| Crystal | Space group | System | Functional | Remark | Result | observed |
|---|---|---|---|---|---|---|
| Al3BP4 | Cm | - | GGA-PBEsol | - | average electron effective mass 0.32 m0 | - |
| AgCrTe₂ | R3m, No. 160 | ε_biax = +2% in the (0001) plane | revPBE+U | - | magnetic moment per atom 0.75 μB/atom | - |
| SnSi₂ | Imm2, No. 44 | strained +2.25% in shear between [010] and [001] | GGA-PBE | - | energy difference ΔE with respect to the unstrained lattice 2.129 meV atom⁻¹; shear stress 1.207 GPa | - |
| TiMoSi₄ | P2₁/m, No. 11 | - | GGA-PBEsol | - | DOS near E_F (about ±0.4 eV) 0.455 states/eV per atom | - |
| La₂ScTiO₆ | Fm3̄m, No. 225 | - | MACE-MPA-0 (machine-learned potential) | - | VRH shear modulus G 51.24 GPa; Young's modulus (Voigt–Reuss–Hill average) 140.3 GPa; C11 317.7 GPa; C12 110.3 GPa; C44 30.60 GPa; Hill-averaged Poisson ratio 0.370 | - |
| BeS₂ | Cccm, No. 66 | ε_biax = +3% in the (001) plane | PBE+D3 | - | calculated bandgap 1.01 eV | - |
| SnTiSSe₃ | - | free-standing 2D crystal | r²SCAN | doubtful | work function Φ 6.08 eV | - |
| NiAs-type CrTe | P6₃/mmc, No. 194 | ε_biax = +2% in the (0001) plane | WC | not the ground state | DOS near E_F (about ±0.2 eV) 1.248 states/eV per atom; average Fermi velocity 2.939 10⁵ m/s; highest spin moment of any atom 3.141 Bohr magnetons | unstrained CrTe (NiAs type, P63/mmc): ordered moment = 2.45 μB (for Cr) |
| PbSb2Te4 | - | sheet | GGA-PBEsol | - | calculated E_g (direct) 0.988 eV | - |
| Li₂ZrWO₆ | R3, No. 146 | - | optB88-vdW | doubtful: it includes the strain energy of another functional's geometry | formation energy -2.84 eV per atom | - |
| cubic K₂ReBr₆ | Fm3̄m, No. 225 | - | r²SCAN | not the ground state | highest spin moment of any atom 2.532 Bohr magnetons | - |
| LiPOS | P3m1, No. 156 | - | HSE | - | calculated bandgap 2.14 eV | - |
| Ni3Sn | Fm-3m | - | GGA-PBE | without LO-TO splitting | highest optical phonon frequency at Γ 226 cm⁻¹ | - |
| TiVO₄ | P2₁/c, No. 14 | ε_biax = -0.5% in the (001) plane | LDA | - | DOS near E_F (about ±0.4 eV) 0.435 states/eV per atom; spin polarisation in the vicinity of the Fermi level 86.65 %; highest spin moment of any atom 1.035 Bohr magnetons | - |
| SrNb2C2 | P2/m | - | r²SCAN | - | DOS near E_F (about ±0.2 eV) 0.461 states/eV per atom | - |
| HfZrTi₂O₈ | Cmm2, No. 35 | +0.5% uniaxial strain parallel to [100] | r²SCAN | - | cell volume per atom 11.6 Å^3/atom | - |
| C11b WSi₂ | - | - | SCAN | - | density of states at the Fermi level 0.061 states/eV per atom; energy per atom referenced to the P6422 structure -75.64 meV atom⁻¹ | - |
| GaAl2P3 | I-4m2 | on the lattice of GaAl2As3 | GGA-PBEsol | - | C13 28.03 GPa; C33 94.07 GPa; C44 53.30 GPa; Hill-averaged Poisson ratio 0.159; polycrystalline longitudinal sound velocity 6.449 km/s; polycrystalline shear wave velocity 4.105 km/s | - |
| PbSi₇C₈ | R3m, No. 160 | - | GFN1-xTB (tight binding) | - | harmonic average of the effective mass of holes over crystal directions 1.508 m0 | - |
| BN | - | free-standing 2D crystal, strained +2.25% along both in-plane axes | MACE-MPA-0 (machine-learned potential) | - | softest optical mode frequency at q = 0 (negative if unstable) 541.2 cm⁻¹ | - |
| MnFeAs | P-62m | -2% biaxial strain in the (0001) plane | GGA-PBEsol | - | DOS near E_F (about ±0.2 eV) 0.543 states/eV per atom; spin polarisation in the vicinity of the Fermi level -55.48 %; highest spin moment of any atom 2.963 Bohr magnetons | unstrained MnFeAs (P4/nmm): ordered moment = 3.6 μB (for Mn, neutron diffraction) |
| CrNO₄ | Cmcm, No. 63 | - | LDA | - | DOS near E_F (about ±0.4 eV) 0.355 states/eV per atom; spin polarisation in the vicinity of the Fermi level 65.61 %; highest spin moment of any atom 0.955 Bohr magnetons | - |
| InAl2AsBi2 | Cm | - | GGA-PBEsol | doubtful | VRH shear modulus G 23.33 GPa; Young's modulus (Voigt–Reuss–Hill average) 60.08 GPa; Hill-averaged Poisson ratio 0.288; polycrystalline longitudinal sound velocity 3.600 km/s; polycrystalline shear wave velocity 1.965 km/s; Debye temperature (elastic) 209.3 K | - |
| CuAl₃ | P4/mmm, No. 123 | - | EAM (force field) | - | softest optical mode frequency at q = 0 (negative if unstable) 124.5 cm⁻¹ | - |